At the r2SCAN-D4//PBE0-D3(BJ) level, the gas-phase reaction SnH3I → SnH2I + H shows a reaction enthalpy for bond cleavage at 298 K of 291.6 kJ mol⁻¹.